Computed values

formula & space group & system & method & length of the shortest Al–O bond at the defect center [Å] \\
\hline
cubic Sc2O3 & Ia-3 & Al on Sc's site, charge +1, C1 symmetry & HSE06 at r2SCAN's lattice & 1.817 \\